Within r2SCAN+SOC, a Cd atom occupying a Mg lattice site (Cd_Mg) (13-fold site) in anticotunnite magnesium silicide (substituted fraction x = 1/32) is found to have a density of electronic states g(E) within roughly 0.4 eV on either side of the Fermi level of 0.180 states/eV per atom. Within LAK, tetragonal barium lead niobium oxide (BaPbNb2O6) (space group No. 123) is found to have a density of electronic states g(E) within roughly 0.4 eV on either side of the Fermi level of 0.303 states/eV per atom. Cu substituting for Au in BaYAu2 (space group P4/mmm) (1 in 16) was studied in GGA-PBEsol, where its density of electronic states g(E) within roughly 0.4 eV on either side of the Fermi level equals 0.726 states/eV per atom. A Pb atom occupying a Ta lattice site (Pb_Ta) in tetragonal Ti-Ta-W compound TiTaW6 (space group No. 123) (substituted fraction x = 1/4) was studied in HSE, where its density of electronic states g(E) within roughly 0.4 eV on either side of the Fermi level equals 0.474 states/eV per atom. orthorhombic plutonium monosilicide (space group No. 62) was studied in LDA (VWN), where its density of electronic states g(E) within roughly 0.4 eV on either side of the Fermi level equals 2.884 states/eV per atom, its spin polarisation in the vicinity of the Fermi level equals 80.00 % and its maximum spin magnetic moment on a single atom equals 4.956 Bohr magnetons. Y2ZnAl (space group Fm-3m) was studied in HSE12, where its density of electronic states g(E) within roughly 0.4 eV on either side of the Fermi level equals 0.425 states/eV per atom. Within HSE, a Pt atom occupying an Au lattice site (Pt_Au) in tetragonal Zr-Au compound ZrAu (space group No. 123) (substituted fraction x = 1/16) is found to have a density of electronic states g(E) within roughly 0.4 eV on either side of the Fermi level of 0.854 states/eV per atom. Within HSE06+D3(BJ), TaPt2SSe5 (space group Cm) is found to have a density of electronic states g(E) within roughly 0.4 eV on either side of the Fermi level of 0.317 states/eV per atom. A Ta atom occupying a Nb lattice site (Ta_Nb) (4-fold site) in tetragonal strontium niobium oxide (SrNb5O8) (space group No. 83) (substituted fraction x = 1/10) was studied in GGA-PBEsol, where its density of electronic states g(E) within roughly 0.4 eV on either side of the Fermi level equals 0.205 states/eV per atom. Within GGA-PBEsol, NbW3Mo2 (space group Imma) is found to have a density of electronic states g(E) within roughly 0.4 eV on either side of the Fermi level of 0.473 states/eV per atom, a GH of 129.0 GPa, a Young's modulus (Voigt–Reuss–Hill average) of 336.0 GPa, an isotropic Poisson ratio (VRH) of 0.303, a polycrystalline P-wave velocity of 5.583 km s⁻¹ and a polycrystalline shear wave velocity of 2.970 km s⁻¹. A neutral N monovacancy (V_N) (site 4 of 4) in rhombohedral Ti4NbCN4 (space group No. 160) (calculated in a cell of 40 atoms) was studied in GGA-PBEsol, where its density of electronic states g(E) within roughly 0.4 eV on either side of the Fermi level equals 0.391 states/eV per atom. Within rSCAN, RuRh (space group P-3m1) is found to have a density of electronic states g(E) within roughly 0.4 eV on either side of the Fermi level of 1.171 states/eV per atom. tetragonal Ni11SbGe4S16 (space group No. 119) was studied in r²SCAN, where its density of electronic states g(E) within roughly 0.4 eV on either side of the Fermi level equals 0.726 states/eV per atom. Within vdW-DF2, C15 ThOs2 is found to have a density of electronic states g(E) within roughly 0.4 eV on either side of the Fermi level of 1.123 states/eV per atom. A neutral Se interstitial in Ni3InSnSe2 (space group R-3m) (28-atom cell) was studied in HSE, where its density of electronic states g(E) within roughly 0.4 eV on either side of the Fermi level equals 0.287 states/eV per atom. A neutral O interstitial in ScZrSi (space group P4/nmm) (24-atom cell) was studied in HSE, where its density of electronic states g(E) within roughly 0.4 eV on either side of the Fermi level equals 0.463 states/eV per atom.